Simulation summary

| Crystal | Space group | Case | Functional | Remark | Result |
|---|---|---|---|---|---|
| CoFe$_{3}$Mn | Imm2 | (100)-oriented surface, 6.0 Å thick layer | r2SCAN | - | N(E) within ~0.2 eV of E$_{F}$ 0.890 states/eV per atom; spin polarization P close to the Fermi level -63.44 %; maximum atom-resolved spin moment 3.783 μB |
| Sc$_{4}$Y$_{5}$Mg | P4/mmm | (110)-oriented surface, 7.3 Å thick layer | HSE06 | doubtful: it includes the strain energy of another functional's geometry | surface energy σ 1.06 J m⁻² |
| TlSe-type InGaTe2 | I4/mcm | Hf substituting for In, 1 in 8 | PBEsol | doubtful: the cell's symmetry or starting geometry may have kept it from a lower structure | substitution energy 0.63 eV |
| BaTeSe$_{2}$ | P4mm | $\mathrm{Y_{Ba}}$ center, substitution level 1/8 | HSEsol | doubtful: the average over energy may be far from the value at the Fermi level itself, and can even change the other way | N(E) within ~0.4 eV of E$_{F}$ 0.168 states/eV per atom |